Computed values

## Ti7NiC5 [Cmcm]
r2SCAN results
mean imaginary part of the interband dielectric function from 800 to 2500 nm: 35

## PdTi₂C [Cmcm]
r2SCAN results
mean imaginary part of the interband dielectric function from 800 to 2500 nm: 34

## Nb2WSi6 [C222]
r2SCAN results
mean imaginary part of the interband dielectric function from 800 to 2500 nm: 17

## Y2Zn15Al2 [R-3m]
r2SCAN results
mean imaginary part of the interband dielectric function from 800 to 2500 nm: 42

## Ga₃YSr [Cmcm]
r2SCAN results
mean imaginary part of the interband dielectric function from 800 to 2500 nm: 20

## InMg₃Sc₄ [R-3m]
r2SCAN results
mean imaginary part of the interband dielectric function from 800 to 2500 nm: 24

## NbBS [P-3m1]
r2SCAN+rVV10 results
mean imaginary part of the interband dielectric function from 800 to 2500 nm: 19

## SnPtLu [P-62m]
r2SCAN results
mean imaginary part of the interband dielectric function from 800 to 2500 nm: 17

## Pt₆Ba₂GeAs [R-3m]
r2SCAN results
mean imaginary part of the interband dielectric function from 800 to 2500 nm: 26

## Rh₃Ti₂Mg [P4/mmm]
r2SCAN results
mean imaginary part of the interband dielectric function from 800 to 2500 nm: 37

## AuCuCaP [P4/nmm]
r2SCAN results
mean imaginary part of the interband dielectric function from 800 to 2500 nm: 16

## AgPd₆Zr [P4/mmm]
r2SCAN results
mean imaginary part of the interband dielectric function from 800 to 2500 nm: 31